Calculated properties

## BeMgSe₂ [P3m1], (112̄0) surface plane, 5.8 Å thin film
PBE0@PBE results
theoretical direct gap E_g,dir: 4.590 eV